Calculated properties

Formula & System & Functional & Remark & Isotropic ⁶⁷Zn hyperfine coupling a [MHz] & Axial ⁶⁷Zn hyperfine coupling b (A∥ = a + 2b) [MHz] \\
\hline
ZnO & defect pair of a substitutional Ag impurity at the Zn site and a substitutional Sn impurity at the Zn site, charge +2, spin 1/2, about C1 symmetry, nucleus: Zn with 4 O at 1.94 to 2.00 Å, 3.05 Å from the atom with the most spin & PBEsol on HSE06 geometries & the isotropic part lacks core polarization & -6.90 & -2.02 \\